Calculated properties

Crystal	Symmetry	Case	Theory	Remark	Result
diamond (C)	-	Be_C-H_i complex, charge -1, Cs symmetry, local vibrational mode: the 2nd highest of 3	r2SCAN meta-GGA	-	harmonic vibrational frequency 2085 cm⁻¹; harmonic wavenumber with deuterium substituted for the hydrogen atom of the defect 1628 cm⁻¹; harmonic LVM frequency ω with ¹³C instead of ¹²C at one C neighbor 1.12 Å from the defect H atom 2075 cm⁻¹
m-HfO2	-	C_O-Y_Hf complex, charge 0, at a 3-fold site of O, C1 symmetry, local vibrational mode: the only one	RPBE at r²SCAN's lattice	its lab check passed, but had no case like this	harmonic vibrational frequency 872 cm⁻¹
OH-terminated α-cristobalite SiO2(101) with 4.9 single Si-OH groups per nm²	-	band of the symmetric N-H stretch of NH2 bonded to Mo (one mode per cell) at the reacting site after the step O-MoCl4* + NH3 → O-MoCl3(NH2)* + HCl (earlier: MoCl5 binds at O-H and loses Cl as HCl), in-plane cell area of 1.6 nm²	rev-vdW-DF2	such values missed their lab check in r2SCAN+rVV10; the product may have lower forms	harmonic frequency 3325 cm⁻¹
monoclinic InGaZnO4	P2/m	Si_Ga-Si_Ga complex, Ga and Zn ordered in rows, charge +2, Ci but nearly C2h symmetry, local vibrational mode: the 3rd highest of 8	HSE06 at r²SCAN's lattice	its lab check passed, but had no case like this	harmonic vibrational frequency 863 cm⁻¹